Simulation summary

compound  space group  case  theory  remark  result
Sr2CuOsO6  I4/m  (100) surface, 8.0 Å film  r2SCAN  -  mean distance to the nearest neighbour 1.963 Å; distance between the film's outermost nuclei 8.247 Å; shortest distance between two atoms 1.717 Å
Zr6BiSb  Pm-3  As_Bi defect, 1 out of 4  HSE06  -  substitution energy -0.86 eV
Rh2PtSn  P4/mmm  neutral V_Sn defect, relative to the pure elements, supercell of 32 atoms  HSE06  doubtful: it includes the strain energy of another functional's geometry  formation energy 4.40 eV
Pb2CdSeTe2  C2/m  -  PBEsol  -  formation energy -0.37 eV/atom